Computed values

gas-phase dissociative electron attachment e⁻ + Hf(NH2)3(NMe2) → Hf(NH2)3⁻ + NMe2; B2GP-PLYP-D3(BJ)//ωB97X-D3(BJ) (remark: not checked against measurements); thermochemical threshold E_th(0 K) 3.82 eV
gas-phase ion-pair formation e⁻ + Hf(NH2)2(NMe2)2 → Hf(NH2)2(NMe2)⁺ + NMe2⁻ + e⁻; r2SCAN-D4//ωB97X-D3(BJ) (remark: not checked against measurements); thermochemical threshold E_th(0 K) 9.02 eV